Computed values

keithconnite (Pd20Te7), B substituting for Te (12-fold site), 1 in 7
functional: HSE
electronic DOS in a window of about ±0.4 eV centered on the Fermi energy: 0.345 states/eV per atom

HP2-SiS2 (P21/c), Na substituting for Si (site 3 of 3), 1 in 12
functional: DD-RSH-CAM
remark: doubtful
calculated widest band gap in the vicinity of the Fermi level: 2.490 eV